Simulation summary

Within r²SCAN, cubic strontium palladium germanide SrPd4Ge12 (Im-3, No. 204) is found to have a Sr 4d projected DOS at the Fermi level (states/eV per Sr atom) of 0.25, a Pd 4d projected DOS at the Fermi level (states/eV per Pd atom) of 0.11, a Ge 4s projected DOS at the Fermi level (states/eV per Ge atom) of 0.038 and a Ge 4p projected DOS at the Fermi level (states/eV per Ge atom) of 0.53.